{"compound": "Cs5AuO2Te", "space_group": "P4/mmm", "method": "LAK", "energy of formation [eV per atom]": -1.2}